An O atom (bonded to 1 In, 2 Ga and 1 Zn at 1.94 to 2.24 Å) in a-InGaZnO4 (quenched, defect-free, sample ID 1) was studied in LAK on r2SCAN geometries (remark: such values missed their lab check; a learned potential made the glass), where its quadrupole coupling C_Q of ¹⁷O equals 2.27 MHz.